Simulation summary

a-SiO2 (4.1 F/nm²), etch step (*O)3SiF + CF4(g) → (*O)2SiF2 + *OCF3 (CF4 breaking the Si-O back bond), cleavage of the 1.64 Å bond of the Si initially coordinated by F at 1.56 Å and O at 1.61, 1.62 and 1.64 Å, cell area 1.45 nm²
functional: transition-state theory on HSE06-D3(BJ)//r²SCAN+rVV10 with a CCSD(T) cluster correction
remark: r2SCAN+rVV10 missed its lab check on barriers; one patch of a glass that a learned potential made; one site of one small amorphous model; the surface is metastable, as it has a lower form
log10 of the rate of crossing the barrier in s⁻¹ (from the gas at 1 Torr, per free site, 25 °C): -58.0
log10 of the rate of crossing the barrier in s⁻¹ (from the gas at 1 Torr, per free site, 250 °C): -32.2
log10 of the rate of crossing the barrier in s⁻¹ (from the gas at 1 Torr, per free site, 600 °C): -18.3
log10 of the rate constant of crossing the barrier in s⁻¹ (from the adsorbed state, 25 °C): -51.2
log10 of the rate constant of crossing the barrier in s⁻¹ (from the adsorbed state, 250 °C): -24.1

Pb-substituted Si3Ge (P-4m2, 4.17% of the Si sublattice, dopant concentration 1.5×10²¹ cm⁻³), ordered alloy host, neutral dopants in a periodic supercell, site with 2 Si and 2 Ge neighbors, lattice fixed at undoped r2SCAN values, C2v site, without spin-orbit coupling
functional: r2SCAN
remark: not checked against measurements; another form is close in energy, and other methods may prefer it
number of free carriers per dopant in the host's bands: 0.00

gaseous Cu(PF3), name: (trifluorophosphine)copper
functional: G0W0@ωB97X-D3(BJ)//ωB97X-D3(BJ)
remark: not checked against measurements
binding energy of occupied level 1 (counted from the highest, with levels of like energy grouped): 6.3 eV
binding energy of occupied level 2 (counted from the highest, with levels of like energy grouped): 9.6 eV
binding energy of occupied level 3 (counted from the highest, with levels of like energy grouped): 10.0 eV
binding energy of occupied level 4 (counted from the highest, with levels of like energy grouped): 10.2 eV
binding energy of occupied level 5 (counted from the highest, with levels of like energy grouped): 13.9 eV
binding energy of occupied level 6 (counted from the highest, with levels of like energy grouped): 16.6 eV

amorphous Ga-Zn-O with Ga:Zn = 5:1, O atom (bonded to 3 Ga and 1 Zn; 2.79 Å from the defect) at an O vacancy holding one H (charge +1; as H on metal; the missing O was bonded to 3 Ga and 1 Zn; nearest metals Ga at 1.7 Å, Ga at 2.1 Å, Ga at 2.3 Å, Zn at 2.8 Å and Ga at 3.5 Å)
functional: r2SCAN
remark: not checked against measurements; a learned potential made the glass; without the cell's charged background, about 0.2 eV higher per unit of positive charge; with the core hole its sign may differ
initial-state O 1s binding-energy shift (relative to its element's mean in the defect-free film): 0.40 eV
initial-state O 1s binding-energy shift (relative to the same atom without the defect): 0.33 eV

wet-etch step in which aqueous OH⁻ breaks the Ge-O bond of the SiGe oxide model Ge(OH)3-OSiH3, 6 additional explicit H₂O, etchant at 1 mol L⁻¹, associative reaction path
functional: ωB97M-V/C-PCM//B3LYP-D4
remark: this method missed its lab check; in ωB97M-V/SMD it lies below a neighboring minimum, so is no barrier from that side
Gibbs energy of the second transition state relative to the separated reactants (H transfer, 25 °C): -2.4 kJ/mol

substitutional niobium impurity on a host site 2.3 Å below the stepped (321) face of molybdenum
functional: RPBE on rescaled rev-vdW-DF2 geometries
remark: the same calculation in rev-vdW-DF2 missed its lab check on pure metals
substitution energy (Nb taken from solid Nb, Mo returned to solid Mo): -0.37 eV
segregation energy (from the like site 4.0 Å deep, negative if this site is favored): -0.01 eV

HfSiO4 (hafnium silicate) (I41/amd, no. 141), Fe substitutional on Hf, charge 0, spin 3, about C1 symmetry, nucleus: Si with 4 O at 1.59 to 1.67 Å, 3.28 Å from the atom with the most spin
functional: DD-PBE0 on HSE06 geometries
remark: the ground state is unsure
net spin on the atom (in its Voronoi cell): -0.010 electrons

reactant complex for gas-phase oxidative addition of SiH2Cl2 to Mo(C6H6)(CO)2 to give Mo(SiH2Cl)(C6H6)Cl(CO)2, multiplicity: singlet
functional: ωB97M-V//ωB97X-D3(BJ)
remark: not checked against measurements
enthalpy at 298 K relative to the separated reactants: -169.6 kJ/mol